First-principles data

compound; functional; E_rel (start = 0) [eV]
Si: the Si(001) surface with 4 Cl and 2 Si added, structure 7795db; PBEsol; -1.93
HfO2: monoclinic HfO2 with 1 C and 1 F added, and 3 O removed, in charge state −1, structure f1aa3d; PBEsol; -0.88